DFT results

| Crystal | Space group | Functional | Result |
|---|---|---|---|
| HgCd3S2Se2 | #156 | Stillinger-Weber (force field) | volume 26.3 Å³/atom |
| ordered Sn0.5Ge2.5C | #160 | GFN1-xTB (tight binding) | elastic constant C33 139.9 GPa; elastic constant C44 23.67 GPa; Poisson's ratio (Hill average) 0.303; longitudinal speed of sound in a polycrystal 4.344 km/s; transverse speed of sound in a polycrystal 2.309 km/s; elastic Debye temperature 286.0 K |